(1 1 0)-oriented Zr3Fe2Cu surface in P4/mmm, 4.4-Å-thick slab
functional: PBEsol
remark: doubtful
density of states within about 0.2 eV of the Fermi level: 0.924 states/eV per atom

(1 1 0)-oriented TiAuZn2 surface in F-43m, 8.8-Å-thick slab
functional: r2SCAN
density of states within about 0.2 eV of the Fermi level: 0.552 states/eV per atom